Calculated properties

- Ge2MoO7 (space group P2_1/c, No. 14): r²SCAN+rVV10 average volume per atom 10 Å³/atom